Computed values

r2SCAN+rVV10 run on barium-doped HfO2 in the polar Pca2_1 phase, Ba on 3.12% of cation sites with compensating V_O on 1.56% of O sites, (001) film, -2% biaxial strain, Hf31BaO63 SQS cell, homogeneous polarization switching with polar and spacer layers interchanged finished: average volume per cation in the transition-state structure = 32.58 Å³, computed E_gap (at the transition state) = 4.62 eV